Calculated properties

* NbTi2V (Imm2): DFT-r2SCAN net spin moment 0.00 μB/atom
* MnAlB4 (I-4m2): DFT-r2SCAN ΔEf -0.08 eV atom⁻¹
* Ba3Ca4Gd3Lu3NiTe12 (R3): DFT-HSE06 theoretical min. direct gap 0.45 eV
* CsGaSe2-mC16: HSEsol net spin moment 0.00 μB/atom
* MnSb2 (Pa-3): DFT-r2SCAN crystallographic density Dx 6.81 g/cm3, cohesive energy per atom 2.86 eV atom⁻¹, Fermi-level density of states 0.29 per eV per atom
* CdPo (P63mc): DFT-r2SCAN ΔEf -0.36 eV atom⁻¹
* Al4CoFe4Si (Pm): DFT-r2SCAN ΔEf -0.27 eV atom⁻¹
* Mn2N3Ti3 (I4/mmm): DFT-r2SCAN maximum on-site magnetic moment 2.61 Bohr magnetons, saturation magnetization 0.00 T, abs(P(EF)) 0.00 %, energy of the lowest non-ferromagnetic order relative to the ferromagnetic state -155.7 meV per magnetic atom
* BC3SSi3 (P-3m1): r²SCAN+rVV10 ΔEf -0.34 eV atom⁻¹
* AuFePd6 (Fm-3m), (331)-oriented surface: DFT-r2SCAN E_surf 1.63 J/m^2
* AuMgS4ScSi (P-1): r²SCAN+rVV10 ΔEf -1.24 eV atom⁻¹
* BiCoTi (F-43m): DFT-r2SCAN ΔEf -0.27 eV atom⁻¹
* PtReTi3 (I4mm): DFT-PBEsol ΔEf -0.61 eV atom⁻¹
* N4Sn2TaY (P1): r²SCAN+rVV10 ΔEf -0.88 eV atom⁻¹
* As2Co2Pr (I4/mmm): DFT-r2SCAN (remark: 4f moments left out; the magnetic order is undecided) net spin moment 0.38 μB/atom
* FeGaIr (Pnma), double counting: fixed, kelvin: 600: r²SCAN+DMFT at 600 K with a fixed double counting spectral weight on magnetic ions normalised to the total at the poorer edge of the DMFT energy gap, assigned 0 if there is no gap or a broad band sets it 0.00 %
* AsCa2MnO6 (Cc): DFT-r2SCAN crystallographic density Dx 4.68 g/cm3, energy relative to the most stable decomposition products 100 meV/atom, cohesive energy per atom 5.11 eV atom⁻¹
* BaHg2(AsO4)2 (P-1): DFT-HSE06 theoretical band-gap energy 2.57 eV
* Li4N3Sb (Ibca): DFT-r2SCAN volume 10.7 Å^3/atom
* MgO6SiY2 (P21): r²SCAN+U crystallographic density Dx 4.40 g/cm3
* CuFeO5Rh2 (Cmc21): r²SCAN+U+rVV10 bulk modulus 165 GPa
* F31Fe9 (P1): derived from the RPA on the spins' coupling (on r²SCAN+U's orbitals) abs(ΔE_RPA) between FM and the lowest-lying non-FM ordering 99 meV per magnetic atom
* Se6Sn2Zr (I4/mmm): r²SCAN+rVV10 volume 25.0 Å^3/atom
* CrNiC (Pmc21): DFT-r2SCAN ΔEf 0.16 eV atom⁻¹